Calculated properties

| crystal | symmetry | case | theory | result |
|---|---|---|---|---|
| InGa3N3Sb | Cm | on the lattice of InAl3N3Sb | HSE06 | near-Fermi-level density of states (DOS, window half-width ≈ 0.2 eV) 0.166 states/eV per atom |
| Ag2Te2Se | C2/m | -3% biaxial strain in the (001) plane | LDA | near-Fermi-level density of states (DOS, window half-width ≈ 0.2 eV) 0.502 states/eV per atom |
| RhFeMnGe | F-43m | -2.4% biaxial strain in the (111) plane, other dimensions held | LDA | near-Fermi-level density of states (DOS, window half-width ≈ 0.2 eV) 0.590 states/eV per atom; avg. Fermi velocity v_F 1.810 10⁵ m/s; spin polarization near the Fermi level 93.69 %; largest on-site spin moment 2.776 μ_B; magnetocrystalline anisotropy energy (MAE, easy axis positive) -0.017 meV per atom; magnetocrystalline anisotropy constant K (K > 0 for an easy axis) -0.229 MJ/m³ |
| Nb2V3 | R-3m | - | r²SCAN | near-Fermi-level density of states (DOS, window half-width ≈ 0.2 eV) 1.616 states/eV per atom |